DFT results

Q: What does TPSS give for ordered Ti2Mo0.5W0.5C2 (#6) (remark: doubtful: it includes the strain energy of another functional's geometry)?
A: The energy of mixing from Ti2WC2 and Ti2MoC2 in the R3m structure is -0.577 meV/atom.